Calculated properties

When the cluster-model (Si10, H-capped, (100)-like) edge Si(OH)2-Si bond under oxidation by H2O2 with NH3 in aqueous solution (microsolvated by 3 additional waters, 1 M etchant with its components preassociated, oxidation via a stepwise route) is calculated with ωB97M-V/C-PCM//B3LYP-D4 (remark: this method missed its lab check), the effective activation Gibbs energy at 25 °C (maximum rise above the lowest preceding minimum, reactants included) is 53.9 kJ mol⁻¹ and the log10 of the pseudo-first-order Eyring rate constant per bond in s⁻¹ at 25 °C and 1 mol/L preassociated etchant is 3.4.
When an O atom (bonded to 3 In and 1 Zn; 3.48 Å from the defect) at an O vacancy (charge +2; the missing O was bonded to 1 In and 2 Zn; nearest metals Zn at 2.0 Å, In at 2.0 Å, Zn at 2.1 Å, Ga at 3.5 Å and In at 3.7 Å) in amorphous In-Ga-Zn-O (In:Ga:Zn = 1:2:1) is calculated with r2SCAN meta-GGA (remark: such values missed their lab check; a learned potential made the glass; includes a lasting rearrangement of the glass; the sign means little, as η is near 1), the nuclear quadrupole coupling constant C_Q of ¹⁷O is -2.79 MHz and the EFG asymmetry parameter η is 0.92.
When the gas-phase reaction Mg(Me-amd)2 → Mg(Me-amd) + Me-amd (Me-amd: N,N'-dimethylacetamidinato) is calculated with a collision-limit estimate on CCSD(T)//PBE0-D3(BJ) (remark: not checked against measurements; the program warned about an electronic state), the log10(k∞,max/s⁻¹) at 200 °C is -27.4, the log10(k∞,max/s⁻¹) at 300 °C is -19.0 and the log10(k∞,max/s⁻¹) at 400 °C is -13.1.
When Y on Ge's site in α-quartz GeO2 in P3121 (charge 0, spin 1/2, about C1 symmetry, nucleus: Ge with 4 O at 1.73 to 1.81 Å, 1.81 Å from the atom with the most spin) is calculated with DD-PBE0 on HSE06 geometries (remark: a lower, rearranged state exists), the nuclear quadrupole coupling constant C_Q of ⁷³Ge is -21.1 MHz and the Voronoi spin population of the atom is -0.008 electrons.